First-principles data

Crystal, Symmetry, System, Method, Result
WSSe, -, "two-dimensional structure, +1% in-plane uniaxial strain perpendicular to the shortest lattice vector", PET-OMat-S (machine-learned potential), energy relative to the unstrained structure 1.078 meV per atom; 2D uniaxial stress σ (positive in tension) 1.122 N/m
LuSi2NbO8, "I-4m2, #119", "(100) biaxial strain, ε = +2.4%", MACE-MPA-0 (machine-learned potential), energy relative to the unstrained structure 17.82 meV per atom; avg. in-plane stress (+ = tension) 10.13 GPa